Relaxed structures from a DFT study of these cases:
- an N vacancy with added OH near the interface of Si3N4 on the polar faces of GaN
- an N vacancy near the interface of Si3N4 on the polar faces of GaN

They can include metastable forms and reference structures, such as a clean host or a free molecule. Learned potentials proposed many of the starting structures, and made any amorphous part.

A periodic cell (Ga75H22N145OSi50, charge +2), relaxed in HSE06:
293
Lattice="11.4786 0 0 -0.4415 11.4701 0 -0.2932 -0.2245 23.9293" pbc="T T T"
H 7.257 10.289 0.026
N 10.165 1.234 0.448
N 0.031 6.633 0.542
N 9.187 4.406 0.685
N 6.999 1.964 0.821
N 3.846 2.716 0.842
N 0.766 3.569 0.84
N 6.138 4.981 0.765
N 2.17 8.857 0.843
N 10.543 9.637 0.797
N 4.309 11.089 0.778
N 1.691 0.433 0.866
N 3.059 5.775 0.892
N 8.311 7.357 0.935
N 5.27 8.078 0.906
N 7.423 10.399 1.014
Ga 8.743 2.5 1.254
Ga 9.235 10.971 1.321
Ga 6.536 0.268 1.449
Ga 0.408 1.682 1.362
Ga 5.697 3.173 1.412
Ga 10.954 4.876 1.418
Ga 4.758 6.261 1.419
Ga 1.784 7.03 1.368
Ga 10.138 7.841 1.356
Ga 0.845 10.183 1.397
Ga 3.382 0.902 1.455
Ga 2.587 4.081 1.471
Ga 7.851 5.561 1.461
Ga 3.922 9.337 1.495
Ga 7.004 8.612 1.568
N 0.358 1.738 3.345
N 8.803 2.501 3.276
N 10.971 4.828 3.342
N 10.11 7.841 3.322
N 9.224 10.933 3.305
N 6.538 0.189 3.408
N 3.481 0.943 3.411
N 5.658 3.256 3.377
N 2.574 3.994 3.417
N 7.881 5.543 3.385
N 4.821 6.311 3.393
N 1.694 7.085 3.36
N 3.914 9.36 3.418
N 0.818 10.119 3.375
N 7.008 8.606 3.474
Ga 7.019 1.991 3.95
Ga 1.687 0.448 3.98
Ga 10.095 1.231 3.989
Ga 3.906 2.728 4.027
Ga 0.805 3.505 3.995
Ga 9.216 4.262 3.981
Ga 6.108 5.024 4.019
Ga 3.029 5.801 3.973
Ga -0.048 6.595 4.017
Ga 8.356 7.327 4.018
Ga 2.127 8.856 4.018
Ga 10.533 9.641 3.975
Ga 7.461 10.421 4.006
Ga 5.233 8.078 4.056
Ga 4.349 11.152 4.053
N 7.015 1.979 5.933
N 9.221 4.263 5.942
N 3.026 5.794 5.95
N 10.53 9.635 5.946
N 1.693 0.449 5.969
N 10.096 1.212 5.962
N 3.907 2.731 5.989
N 0.811 3.501 5.961
N 6.122 5.022 5.968
N -0.062 6.57 5.974
N 8.348 7.33 5.969
N 5.23 8.085 5.998
N 2.136 8.864 5.976
N 7.458 10.403 5.967
N 4.347 11.15 6.006
Ga 6.565 0.202 6.584
Ga 3.452 0.953 6.615
Ga 0.379 1.721 6.611
Ga 8.769 2.481 6.581
Ga 5.682 3.233 6.58
Ga 2.58 4.014 6.585
Ga 10.982 4.775 6.588
Ga 7.89 5.537 6.56
Ga 4.789 6.287 6.587
Ga 1.719 7.074 6.583
Ga 10.107 7.864 6.593
Ga 7.008 8.612 6.566
Ga 3.9 9.361 6.602
Ga 0.813 10.139 6.6
Ga 9.219 10.902 6.603
N 8.768 2.481 8.547
N 5.677 3.223 8.545
N 7.888 5.543 8.513
N 4.794 6.27 8.546
N 1.724 7.075 8.539
N 7.001 8.607 8.524
N 6.554 0.188 8.557
N 3.453 0.947 8.6
N 0.384 1.712 8.601
N 2.581 4.006 8.559
N 10.997 4.771 8.559
N 10.114 7.881 8.565
N 3.899 9.346 8.557
N 0.819 10.13 8.588
N 9.216 10.892 8.582
Ga 9.21 4.276 9.132
Ga 6.132 5.002 9.145
Ga -0.04 6.578 9.116
Ga 8.333 7.332 9.097
Ga 5.235 8.062 9.12
Ga 1.692 0.424 9.241
Ga 10.084 1.21 9.2
Ga 7.004 1.968 9.182
Ga 3.909 2.748 9.181
Ga 0.842 3.493 9.226
Ga 3.022 5.787 9.184
Ga 2.14 8.847 9.205
Ga 10.551 9.663 9.249
Ga 7.436 10.384 9.169
Ga 4.345 11.121 9.156
N 8.352 7.346 11.045
N 9.209 4.309 11.08
N 6.146 4.966 11.112
N 3.013 5.788 11.142
N -0.046 6.608 11.068
N 5.244 8.024 11.066
N 7.405 10.372 11.139
N 4.309 11.074 11.139
N 10.065 1.198 11.161
N 7.009 1.954 11.154
N 3.906 2.741 11.172
N 0.841 3.502 11.242
N 2.152 8.822 11.175
N 1.704 0.401 11.26
N 10.563 9.694 11.336
Ga 3.482 0.941 11.634
Ga 10.981 4.831 11.617
Ga 10.102 7.865 11.603
Ga 8.78 2.517 11.736
Ga 7.871 5.588 11.697
Ga 4.805 6.235 11.699
Ga 6.987 8.564 11.66
Ga 3.937 9.254 11.736
Ga 6.505 0.168 11.753
Ga 5.687 3.2 11.778
Ga 1.697 7.043 11.798
Ga 9.118 10.941 11.832
Ga 0.345 1.693 11.863
Ga 2.612 4.044 11.915
Ga 0.94 10.081 12.011
H 0.24 1.505 13.407
H 3.768 1.174 13.512
N 6.151 0.209 13.605
N 8.999 2.966 13.561
N 10.839 5.227 13.592
N 8.141 5.774 13.645
N 5.057 6.102 13.596
O 9.991 7.724 13.633
N 7.009 8.243 13.56
N 1.392 7.173 13.728
N 4.075 8.689 13.732
N 5.509 3.092 13.848
N 2.989 4.301 13.779
H 8.14 9.868 13.778
N 8.462 10.845 13.835
H 0.037 4.553 14.005
Si 9.233 4.584 14.002
N 1.572 9.829 13.958
H 6.488 3.142 14.137
H 4.289 9.61 14.139
Si 8.358 7.377 14.179
Si 5.503 7.614 14.191
Si 4.595 4.648 14.34
Si -0.162 6.807 14.289
Si 5.058 1.279 14.387
H 0.513 2.655 14.461
Si 2.403 8.366 14.491
H 9.265 10.797 14.496
Si 7.419 -0.014 14.731
N 0.621 3.454 15.093
Si 8.786 2.362 15.16
Si 2.241 3.944 15.252
Si 0.896 10.598 15.263
N 1.5 0.807 15.521
N 7.472 1.481 15.496
N 9.195 4.109 15.696
N 10.672 10.627 15.691
N 3.384 2.703 15.806
N 8.49 7.926 15.818
N 4.555 0.409 15.891
N 5.717 7.684 15.891
N 6.543 10.25 15.881
N 10.226 1.898 15.997
N -0.408 6.797 15.997
N 4.714 4.807 16.071
Si 10.808 3.466 16.214
N 2.823 8.048 16.161
Si -0.093 0.767 16.322
Si 2.968 1.173 16.329
H 8.773 4.707 16.398
N 1.976 5.286 16.381
Si 7.034 8.679 16.411
Si 9.789 7.595 16.91
Si 4.396 7.936 16.902
N 1.299 10.016 16.888
Si 5.248 10.874 16.916
H 6.375 1.984 17.028
Si 4.536 3.315 16.968
Si 3.474 5.395 17.199
Si 0.535 5.802 17.162
Si -0.348 10.174 17.317
N 4.25 9.574 17.532
N -0.366 4.288 17.614
Si 2.524 9.166 17.613
N 5.66 2.305 17.692
H 6.828 6.04 17.823
N 2.528 1.391 17.945
N 10.296 8.906 17.945
N -0.123 0.282 18.026
N 9.401 6.424 18.073
N 4.091 6.698 18.088
N 7.098 8.793 18.126
N 6.824 0.117 18.173
N 3.496 3.992 18.169
H 1.971 0.663 18.368
N 0.613 6.787 18.578
H 8.74 2.167 18.781
Si 7.933 5.996 18.799
Si 7.364 10.379 18.877
Si 2.673 2.751 18.961
N 9.701 2.226 19.1
Si 10.084 3.908 19.072
Si 5.89 1.274 19.152
N 8.37 4.427 19.33
N 2.116 8.858 19.335
Si 10.382 0.685 19.437
Si 10.575 6.535 19.369
N 8.976 10.687 19.496
Si 6.506 8.138 19.703
Si 10.099 9.308 19.652
Si 4.291 6.285 19.825
N 4.97 -0.068 19.949
Si 1.612 7.282 19.949
N 1.303 3.049 19.979
N 3.831 2.294 20.11
N 10.951 5.006 20.071
N 5.432 4.903 20.162
N 7.498 6.868 20.232
N 6.408 2.484 20.343
N 2.572 5.871 20.256
N 9.889 7.779 20.311
N 4.9 7.933 20.254
N 6.643 9.759 20.308
Si 7.119 4.048 20.436
N 2.139 0.33 20.506
Si 1.139 4.675 20.629
N -0.025 9.894 20.587
Si 1.722 10.075 20.582
Si 3.774 0.734 20.805
Si 4.907 3.365 20.759
Si 4.783 9.746 20.8
N 10.997 0.936 21.146
Si 1.135 1.608 21.067
H -0.38 10.704 21.109
N 0.695 7.366 21.542
Si 8.69 7.373 21.471
H 0.154 8.229 21.495
N 3.141 9.893 21.667
Si 7.263 10.097 21.913
N 8.374 0.282 22.151
N 7.37 4.303 22.168
N 0.777 4.838 22.328
N 8.199 8.744 22.313
N 4.527 3.632 22.412
N 9.546 6.028 22.356
N 5.533 10.151 22.393
H 7.573 0.821 22.497
N 4.079 0.941 22.475
Si 9.81 1.258 22.517
N 1.684 2.311 22.543
N 10.129 3.035 22.523
H 5.497 6.115 22.561
Si -0.169 6.24 22.65
Si 8.975 4.395 22.841
Si 5.793 4.72 22.945
Si 0.384 3.357 23.049
Si 4.058 10.83 22.959
Si 3.435 2.408 23.052
H 10.183 9.396 23.707
H 5.019 7.905 23.817
H 1.932 8.636 23.753
H 7.966 7.286 23.855

A periodic cell (Ga75H22N145OSi50, charge +2), relaxed in HSE06:
293
Lattice="11.4786 0 0 -0.4415 11.4701 0 -0.2932 -0.2245 23.9293" pbc="T T T"
H 7.256 10.296 0.026
N 10.162 1.231 0.449
N 0.03 6.632 0.538
N 9.184 4.406 0.684
N 6.996 1.966 0.814
N 3.843 2.715 0.839
N 0.764 3.567 0.836
N 6.133 4.982 0.762
N 2.168 8.859 0.841
N 10.541 9.638 0.795
N 4.307 11.088 0.778
N 1.688 0.434 0.858
N 3.057 5.778 0.882
N 8.309 7.359 0.933
N 5.268 8.079 0.903
N 7.421 10.402 1.013
Ga 8.738 2.502 1.258
Ga 9.233 10.97 1.327
Ga 0.408 1.682 1.364
Ga 5.695 3.174 1.412
Ga 10.952 4.876 1.417
Ga 4.754 6.263 1.419
Ga 1.784 7.032 1.369
Ga 10.136 7.843 1.357
Ga 0.843 10.185 1.397
Ga 6.534 0.272 1.451
Ga 3.378 0.903 1.456
Ga 2.586 4.085 1.468
Ga 7.847 5.564 1.459
Ga 3.919 9.337 1.497
Ga 7.001 8.615 1.568
N 0.356 1.745 3.341
N 8.8 2.509 3.274
N 10.969 4.836 3.339
N 10.108 7.849 3.32
N 9.222 10.94 3.306
N 6.536 0.197 3.405
N 3.478 0.95 3.407
N 5.656 3.264 3.372
N 2.572 4.003 3.411
N 7.878 5.552 3.381
N 4.818 6.319 3.39
N 1.692 7.092 3.357
N 3.912 9.366 3.417
N 0.816 10.125 3.371
N 7.006 8.614 3.472
Ga 1.685 0.455 3.981
Ga 10.093 1.241 3.99
Ga 7.014 1.999 3.952
Ga 3.904 2.737 4.024
Ga 0.804 3.513 3.994
Ga 9.213 4.271 3.979
Ga 6.105 5.032 4.019
Ga 3.026 5.808 3.976
Ga -0.05 6.603 4.016
Ga 8.354 7.336 4.017
Ga 2.124 8.864 4.02
Ga 10.533 9.649 3.978
Ga 7.457 10.429 4.007
Ga 5.231 8.085 4.056
Ga 4.346 11.159 4.053
N 7.009 1.991 5.93
N 9.218 4.279 5.937
N 3.024 5.808 5.949
N 10.531 9.649 5.947
N 1.691 0.461 5.961
N 10.095 1.228 5.96
N 3.905 2.746 5.979
N 0.811 3.515 5.955
N 6.119 5.036 5.965
N -0.064 6.585 5.972
N 8.347 7.346 5.966
N 5.229 8.098 5.996
N 2.133 8.877 5.976
N 7.456 10.417 5.965
N 4.344 11.162 6.001
Ga 6.56 0.215 6.586
Ga 3.449 0.97 6.61
Ga 0.384 1.735 6.609
Ga 8.763 2.497 6.574
Ga 5.676 3.247 6.583
Ga 2.58 4.027 6.588
Ga 10.982 4.79 6.584
Ga 7.886 5.554 6.558
Ga 4.786 6.301 6.59
Ga 1.717 7.087 6.586
Ga 10.105 7.878 6.594
Ga 7.005 8.626 6.567
Ga 3.898 9.374 6.603
Ga 0.814 10.156 6.607
Ga 9.217 10.917 6.598
N 8.759 2.504 8.537
N 5.67 3.241 8.544
N 10.995 4.792 8.55
N 7.883 5.569 8.508
N 4.791 6.291 8.547
N 1.72 7.091 8.541
N 6.999 8.627 8.523
N 6.548 0.201 8.556
N 3.449 0.972 8.575
N 0.395 1.732 8.593
N 2.581 4.023 8.557
N 10.112 7.904 8.568
N 3.896 9.36 8.553
N 0.822 10.155 8.597
N 9.216 10.916 8.576
Ga 9.206 4.303 9.117
Ga 6.128 5.019 9.144
Ga -0.044 6.595 9.12
Ga 8.329 7.355 9.103
Ga 5.234 8.083 9.126
Ga 10.091 1.243 9.168
Ga 6.994 1.983 9.176
Ga 3.901 2.756 9.2
Ga 0.841 3.515 9.224
Ga 3.02 5.8 9.186
Ga 2.14 8.863 9.206
Ga 10.551 9.689 9.241
Ga 7.436 10.403 9.16
Ga 4.321 11.147 9.158
Ga 1.714 0.453 9.266
N 10.072 1.259 11.117
N 9.202 4.346 11.056
N 6.147 4.989 11.108
N 3.009 5.804 11.143
N -0.055 6.632 11.072
N 8.352 7.38 11.051
N 5.252 8.046 11.075
N 7.421 10.396 11.141
N 4.279 11.096 11.105
N 6.995 1.964 11.156
N 3.898 2.763 11.168
N 0.832 3.528 11.236
N 2.149 8.836 11.18
N 1.727 0.435 11.271
N 10.552 9.738 11.359
Ga 10.966 4.852 11.63
Ga 10.101 7.897 11.605
Ga 6.473 0.163 11.704
Ga 8.771 2.566 11.684
Ga 7.871 5.615 11.696
Ga 4.802 6.252 11.697
Ga 6.994 8.597 11.682
Ga 3.941 9.286 11.727
Ga 3.507 0.974 11.835
Ga 0.356 1.716 11.84
Ga 5.669 3.222 11.766
Ga 1.692 7.055 11.795
Ga 9.112 11.023 11.782
Ga 2.606 4.054 11.912
Ga 0.946 10.118 11.979
H 0.201 1.502 13.385
N 6.076 -0.016 13.536
H 3.837 1.15 13.457
N 8.946 2.968 13.541
N 10.804 5.203 13.587
N 8.13 5.798 13.629
N 5.026 6.093 13.599
O 10.006 7.738 13.643
N 7.004 8.281 13.584
N 1.389 7.148 13.731
N 4.073 8.669 13.739
N 2.928 4.289 13.795
N 8.973 0.061 13.895
N 5.547 3.134 13.855
H -0.014 4.525 14.005
N 1.578 9.795 13.972
H 6.512 3.365 14.105
Si 9.164 4.569 14.081
H 4.281 9.608 14.111
Si 8.364 7.399 14.164
Si 5.505 7.599 14.186
Si 4.536 4.643 14.347
Si -0.166 6.768 14.288
H 9.322 11.082 14.338
Si 5.511 1.32 14.533
H 0.432 2.633 14.45
Si 2.417 8.324 14.485
Si 6.921 11.212 14.613
Si 8.784 1.751 14.711
N 0.535 3.374 15.148
N 7.203 1.396 15.252
Si 2.161 3.9 15.263
Si 0.979 10.565 15.284
H 9.931 9.982 15.51
N 1.464 0.761 15.557
N 9.199 4.31 15.742
N 10.717 10.576 15.744
N 3.331 2.716 15.833
N 8.539 7.964 15.817
N 4.619 0.433 15.898
N 10.071 1.807 15.911
N 5.742 7.636 15.895
N 6.595 10.193 15.917
N -0.396 6.791 16.005
N 4.674 4.814 16.075
Si 10.604 3.44 16.174
N 2.834 8.026 16.165
Si -0.127 0.816 16.338
Si 3.005 1.163 16.306
H 9.025 5.073 16.381
N 1.929 5.248 16.389
Si 7.052 8.62 16.435
Si 9.824 7.588 16.921
Si 4.416 7.9 16.894
N 1.363 10.033 16.923
Si 5.271 10.869 16.922
H 6.388 2.042 17.049
Si 4.506 3.324 16.972
Si 3.428 5.387 17.196
Si 0.486 5.73 17.168
N 4.286 9.546 17.523
Si -0.227 10.202 17.463
N 11.057 4.203 17.607
Si 2.572 9.126 17.626
N 5.657 2.335 17.701
H 6.816 6.047 17.829
N 2.582 1.357 17.938
N 10.334 8.926 17.945
N -0.124 0.325 18.03
N 9.395 6.436 18.081
N 4.064 6.687 18.09
N 7.113 8.771 18.143
N 6.837 0.123 18.167
N 3.476 3.996 18.187
H 2.164 0.587 18.434
N 0.596 6.747 18.576
H 8.697 2.142 18.776
Si 7.923 5.986 18.798
Si 7.36 10.369 18.88
Si 2.673 2.731 18.951
Si 5.88 1.279 19.148
N 9.653 2.201 19.109
Si 10.057 3.882 19.059
N 8.359 4.424 19.334
N 2.116 8.834 19.332
Si 10.568 6.505 19.382
Si 10.355 0.689 19.464
N 8.976 10.676 19.49
Si 6.506 8.124 19.716
Si 10.084 9.291 19.663
Si 4.283 6.267 19.822
N 4.969 -0.08 19.94
Si 1.602 7.253 19.941
N 1.304 3.024 19.974
N 3.835 2.278 20.103
N 10.936 4.971 20.068
N 5.427 4.895 20.162
N 7.496 6.854 20.241
N 6.405 2.476 20.349
N 2.564 5.852 20.258
N 9.886 7.764 20.314
N 4.897 7.921 20.253
N 6.64 9.751 20.31
Si 7.112 4.043 20.439
N 2.142 0.313 20.502
N -0.023 9.896 20.55
Si 1.129 4.65 20.622
Si 1.731 10.056 20.584
Si 3.778 0.723 20.804
Si 4.902 3.357 20.758
Si 4.783 9.735 20.801
N 10.996 0.924 21.148
Si 1.137 1.596 21.065
H -0.374 10.71 21.074
N 0.689 7.354 21.534
Si 8.685 7.359 21.477
H 0.141 8.21 21.488
N 3.143 9.88 21.667
Si 7.261 10.091 21.916
N 8.372 0.277 22.146
N 7.364 4.299 22.17
N 0.771 4.826 22.322
N 8.202 8.741 22.307
N 4.52 3.626 22.409
N 9.544 6.019 22.355
N 5.53 10.144 22.392
H 7.567 0.822 22.474
N 4.078 0.933 22.473
Si 9.804 1.252 22.53
N 1.681 2.3 22.54
N 10.124 3.025 22.522
H 5.487 6.109 22.555
Si -0.17 6.229 22.652
Si 8.969 4.387 22.842
Si 5.786 4.716 22.945
Si 0.38 3.348 23.048
Si 4.058 10.825 22.963
Si 3.432 2.401 23.051
H 10.18 9.399 23.706
H 5.015 7.907 23.815
H 1.932 8.637 23.751
H 7.963 7.289 23.854

A periodic cell (Ga75H22N145OSi50, charge +1, net moment 1 μB), relaxed in HSE06:
293
Lattice="11.4786 0 0 -0.4415 11.4701 0 -0.2932 -0.2245 23.9293" pbc="T T T"
H 7.226 10.312 0.025
N 10.158 1.234 0.447
N 0.026 6.63 0.544
N 9.181 4.406 0.688
N 6.99 1.969 0.821
N 3.837 2.716 0.846
N 0.761 3.567 0.839
N 6.127 4.983 0.769
N 2.164 8.86 0.836
N 10.534 9.637 0.79
N 4.302 11.092 0.783
N 1.685 0.434 0.862
N 3.055 5.775 0.885
N 8.3 7.357 0.93
N 5.258 8.079 0.899
N 7.411 10.407 1.011
Ga 8.734 2.501 1.256
Ga 10.129 7.841 1.348
Ga 9.225 10.973 1.315
Ga 0.401 1.682 1.361
Ga 5.688 3.175 1.416
Ga 10.948 4.873 1.416
Ga 4.75 6.263 1.422
Ga 1.782 7.031 1.362
Ga 0.838 10.183 1.39
Ga 6.525 0.275 1.456
Ga 3.374 0.903 1.459
Ga 2.58 4.084 1.472
Ga 7.842 5.56 1.458
Ga 3.914 9.341 1.496
Ga 6.992 8.617 1.554
N 0.351 1.743 3.338
N 8.792 2.506 3.275
N 10.963 4.826 3.336
N 1.693 7.09 3.348
N 10.1 7.842 3.312
N 9.213 10.939 3.297
N 6.526 0.198 3.409
N 3.473 0.948 3.411
N 5.649 3.261 3.379
N 2.566 4.001 3.416
N 7.869 5.543 3.378
N 4.813 6.318 3.394
N 3.907 9.367 3.417
N 0.812 10.122 3.366
N 6.993 8.614 3.459
Ga 1.679 0.454 3.978
Ga 10.088 1.24 3.986
Ga 7.008 1.997 3.961
Ga 3.897 2.733 4.033
Ga 0.799 3.507 3.999
Ga 9.207 4.267 3.982
Ga 6.097 5.029 4.023
Ga 3.022 5.806 3.981
Ga -0.048 6.593 3.997
Ga 8.335 7.331 3.997
Ga 2.121 8.86 4.015
Ga 10.525 9.646 3.961
Ga 7.447 10.427 3.999
Ga 5.224 8.085 4.061
Ga 4.339 11.158 4.063
N 7.005 1.986 5.94
N 9.211 4.273 5.94
N -0.054 6.564 5.94
N 8.316 7.335 5.937
N 10.521 9.639 5.927
N 1.685 0.459 5.957
N 10.091 1.226 5.952
N 3.898 2.741 5.988
N 0.807 3.505 5.96
N 6.108 5.03 5.969
N 3.02 5.805 5.953
N 5.221 8.098 6.002
N 2.131 8.871 5.966
N 7.442 10.412 5.954
N 4.338 11.159 6.011
Ga 10.09 7.841 6.517
Ga 6.557 0.208 6.603
Ga 3.44 0.965 6.625
Ga 0.376 1.727 6.622
Ga 8.76 2.49 6.587
Ga 5.669 3.241 6.593
Ga 2.574 4.025 6.598
Ga 10.979 4.782 6.585
Ga 7.876 5.548 6.56
Ga 4.78 6.301 6.6
Ga 1.711 7.086 6.588
Ga 6.999 8.627 6.574
Ga 3.889 9.372 6.619
Ga 0.811 10.15 6.584
Ga 9.203 10.914 6.574
N 10.082 7.811 8.446
N 8.763 2.49 8.549
N 10.994 4.781 8.548
N 7.87 5.557 8.508
N 1.714 7.098 8.543
N 6.997 8.635 8.532
N 9.205 10.907 8.54
N 6.551 0.193 8.575
N 3.437 0.965 8.589
N 0.386 1.722 8.606
N 5.663 3.237 8.551
N 2.576 4.027 8.564
N 4.785 6.295 8.556
N 3.882 9.361 8.568
N 0.809 10.144 8.565
Ga 9.204 4.296 9.12
Ga -0.052 6.589 9.111
Ga 8.321 7.346 9.098
Ga 5.231 8.09 9.142
Ga 10.513 9.589 9.09
Ga 10.088 1.21 9.198
Ga 6.992 1.982 9.189
Ga 3.893 2.755 9.213
Ga 0.836 3.51 9.236
Ga 6.119 5.018 9.156
Ga 3.011 5.809 9.201
Ga 2.118 8.873 9.232
Ga 7.454 10.405 9.206
Ga 4.32 11.147 9.18
Ga 1.695 0.431 9.281
N 8.379 7.422 11.045
N 10.069 1.245 11.146
N 9.206 4.36 11.055
N 6.154 5.011 11.114
N -0.068 6.692 11.063
N 5.258 8.066 11.087
N 4.288 11.109 11.124
N 6.996 1.981 11.163
N 3.9 2.787 11.174
N 0.828 3.558 11.239
N 3.001 5.836 11.158
N 2.126 8.882 11.21
N 7.462 10.422 11.195
N 1.721 0.443 11.273
Ga 10.135 8.067 11.519
Ga 10.962 4.9 11.636
Ga 6.479 0.181 11.732
Ga 8.776 2.582 11.694
Ga 7.89 5.644 11.701
Ga 4.803 6.268 11.713
Ga 7.007 8.613 11.709
Ga 3.94 9.298 11.749
Ga 5.672 3.242 11.778
Ga 1.677 7.092 11.819
Ga 3.505 0.995 11.853
Ga 0.358 1.737 11.851
Ga 2.605 4.078 11.928
Ga 9.083 11.103 12.027
Ga 1.025 10.187 12.159
N 10.549 9.827 12.327
H 10.486 9.627 13.326
H 3.756 1.143 13.449
H 0.219 1.545 13.395
N 6.103 0.046 13.57
N 8.947 2.952 13.554
N 10.81 5.193 13.586
N 8.103 5.761 13.629
N 5.025 6.102 13.61
N 7.005 8.26 13.598
O 9.971 7.654 13.7
N 2.94 4.304 13.81
N 1.364 7.193 13.75
N 4.076 8.675 13.754
N 5.564 3.151 13.873
N 8.995 0.054 14.008
H -0.009 4.51 13.999
N 1.667 9.857 14.04
H 6.532 3.397 14.102
Si 9.166 4.557 14.083
H 4.277 9.611 14.135
Si 8.354 7.359 14.191
Si 5.5 7.607 14.206
Si -0.185 6.763 14.31
Si 4.547 4.656 14.37
H 0.46 2.653 14.479
Si 2.414 8.351 14.522
Si 5.569 1.366 14.597
H 9.295 11.04 14.557
Si 6.931 11.236 14.668
Si 8.812 1.76 14.76
N 0.556 3.408 15.161
N 7.226 1.425 15.322
Si 2.18 3.918 15.283
Si 0.944 10.617 15.314
N 1.521 0.823 15.538
N 9.218 4.323 15.747
N 10.701 10.633 15.685
N 4.647 0.471 15.922
N 10.103 1.843 15.928
N 3.376 2.751 15.85
N 5.709 7.655 15.914
N 8.485 7.877 15.851
N 6.582 10.191 15.939
N -0.396 6.778 16.028
N 4.697 4.843 16.099
Si 10.627 3.46 16.19
N 2.818 8.033 16.195
Si -0.102 0.801 16.299
Si 3.025 1.195 16.305
H 9.033 5.093 16.374
N 1.944 5.262 16.412
Si 7.041 8.609 16.449
Si 9.806 7.583 16.923
Si 4.394 7.927 16.922
N 1.305 10.033 16.938
Si 5.265 10.877 16.942
Si 4.533 3.352 16.999
H 6.407 2.059 17.079
Si 3.441 5.404 17.217
Si 0.494 5.743 17.185
Si -0.353 10.196 17.322
N 4.254 9.575 17.539
N 11.07 4.216 17.628
Si 2.526 9.158 17.634
N 5.68 2.36 17.733
H 6.815 6.047 17.848
N 2.584 1.372 17.941
N 10.303 8.913 17.946
N -0.149 0.312 18.011
N 9.399 6.428 18.099
N 4.071 6.701 18.116
N 6.841 0.127 18.186
N 3.492 4.012 18.211
N 7.094 8.774 18.158
H 2.049 0.626 18.357
N 0.602 6.752 18.598
H 8.727 2.148 18.721
Si 7.927 5.989 18.811
Si 7.367 10.369 18.89
Si 2.677 2.738 18.957
N 9.655 2.209 19.127
Si 10.063 3.889 19.071
Si 5.893 1.284 19.168
Si 10.366 0.686 19.435
N 8.359 4.427 19.352
Si 10.568 6.513 19.392
N 2.117 8.84 19.353
N 8.978 10.675 19.504
Si 6.505 8.128 19.728
Si 10.105 9.299 19.653
Si 4.282 6.276 19.84
N 4.976 -0.07 19.959
N 1.307 3.034 19.981
Si 1.604 7.264 19.956
N 3.831 2.289 20.12
N 10.936 4.979 20.086
N 5.429 4.902 20.185
N 2.566 5.861 20.279
N 7.498 6.86 20.254
N 9.892 7.774 20.325
N 4.898 7.927 20.278
N 6.64 9.755 20.323
N 6.403 2.48 20.377
N 2.141 0.32 20.509
Si 7.112 4.046 20.452
Si 1.131 4.659 20.628
N -0.024 9.891 20.59
Si 1.722 10.065 20.589
Si 3.774 0.73 20.809
Si 4.901 3.363 20.771
Si 4.783 9.741 20.811
N 10.994 0.933 21.145
Si 1.134 1.601 21.064
H -0.381 10.705 21.105
Si 8.69 7.371 21.48
H 0.149 8.221 21.507
N 0.692 7.361 21.556
N 3.142 9.889 21.678
Si 7.263 10.094 21.923
N 8.371 0.28 22.153
N 7.362 4.305 22.184
N 0.773 4.83 22.332
N 8.199 8.743 22.325
N 4.515 3.633 22.423
N 9.543 6.025 22.365
N 5.532 10.151 22.406
H 7.566 0.826 22.479
N 4.074 0.939 22.481
Si 9.806 1.258 22.514
N 1.676 2.302 22.545
N 10.121 3.032 22.527
H 5.486 6.117 22.57
Si -0.172 6.232 22.653
Si 8.968 4.394 22.845
Si 5.783 4.721 22.95
Si 0.378 3.351 23.049
Si 4.054 10.831 22.965
Si 3.426 2.405 23.055
H 1.931 8.639 23.746
H 10.172 9.397 23.701
H 4.999 7.903 23.811
H 7.956 7.286 23.85
